Simulation summary

hybrid DFT (HSE06) run on orthorhombic Mg2AsN3 (space group No. 36) finished: theoretical band gap = 4.16 eV
r²SCAN0 run on monoclinic BeMg16Ca7F48 (space group No. 8) finished: theoretical band gap = 9.82 eV
GW (G0W0@r²SCAN) run on alpha-vanadium pentoxide (space group No. 59) finished: theoretical band gap = 3.55 eV [experiment: band gap = 2.3 eV]
DFT (r2SCAN) run on rhombohedral Al3C3N7 (space group No. 146) finished: theoretical band gap = 3.42 eV
hybrid DFT (HSE06) run on triclinic IrY14Li2O14I19 (space group No. 2) finished: theoretical band gap = 2.07 eV
hybrid DFT (HSE06) run on Cs2CaGeCl6 (space group Fm-3m) finished: theoretical band gap = 4.73 eV
hybrid DFT (HSE06) run on LiInTe2 (space group P-4m2) finished: theoretical band gap = 1.69 eV [experiment: LiInTe2 (chalcopyrite, I-42d): band gap = 1.46 eV]
hybrid DFT (HSE06) run on Ga2AlS4 (space group P-3m1) finished: theoretical band gap = 2.36 eV
hybrid DFT (HSE06) run on tetragonal PaBiO4 (space group No. 141) finished: theoretical band gap = 3.45 eV
HSE06+D3 run on monoclinic PtSeO3 (space group No. 12) finished: theoretical band gap = 2.53 eV
hybrid DFT (HSE06) run on hexagonal NbKTe2 (space group No. 194) finished: theoretical band gap = 0.97 eV
DFT (r2SCAN) run on ThSi (space group Pnma) finished: theoretical band gap = 0.00 eV
HSEsol run on tetragonal Bi7Ag8Cs16IBr48 (space group No. 87) finished: theoretical band gap = 0.93 eV
G0W0 with spin-orbit coupling run on double perovskite Sr2AlTaO6 (space group Fm-3m) finished: theoretical band gap = 5.86 eV
hybrid DFT (HSE06) run on triclinic MgBr4Cl5 (space group No. 1) finished: theoretical band gap = 2.46 eV
hybrid DFT (HSE06) run on orthorhombic ZrZnN2 (space group No. 33), ISPIN = 1 finished: theoretical band gap = 3.76 eV
hybrid DFT (HSE06) run on Zn2I2BrCl (space group Cmc21) finished: theoretical band gap = 3.20 eV
hybrid DFT (HSE06) run on Mg3GeS4 (space group Pm-3m) finished: theoretical band gap = 0.00 eV
r²SCAN+D4 run on Ta2S (space group P4/nmm) finished: theoretical band gap = 0.00 eV
hybrid DFT (HSE06) run on CaIn3GeN5 (space group C2221) finished: theoretical band gap = 1.54 eV
DFT (r2SCAN) run on FeAl31O48 (space group P1) finished: theoretical band gap = 1.90 eV
hybrid DFT (HSE06) run on rhombohedral BiBS3 (space group No. 148) finished: theoretical band gap = 1.46 eV
DD-r²SCANH with spin-orbit coupling run on InP6N11 (space group C2/m) finished: theoretical band gap = 3.80 eV
hybrid DFT (HSE06) run on orthorhombic Ta2Te2O11 (space group No. 62) finished: theoretical band gap = 2.89 eV
hybrid DFT (HSE06) run on hexagonal Ir2N (space group No. 194) finished: theoretical band gap = 0.00 eV
DFT (r2SCAN) run on LiMgHf2HgB7 (space group P-3m1) finished: theoretical band gap = 0.00 eV
DFT (r2SCAN) run on cubic Ga16Co15Lu (space group No. 225) finished: theoretical band gap = 0.00 eV
hybrid DFT (HSE06) run on orthorhombic Ca4CN4 (space group No. 62) finished: theoretical band gap = 2.86 eV
hybrid DFT (HSE06) run on rhombohedral GaZnPS (space group No. 160) finished: theoretical band gap = 2.78 eV
hybrid DFT (HSE06) run on triclinic Nb3Ti8SbO26 (space group No. 1) finished: theoretical band gap = 3.65 eV
hybrid DFT (HSE06) run on hexagonal ScCsTe2 (space group No. 194) finished: theoretical band gap = 1.57 eV
hybrid DFT (HSE06) run on tetragonal AlGaLa2N4 (space group No. 82) finished: theoretical band gap = 3.20 eV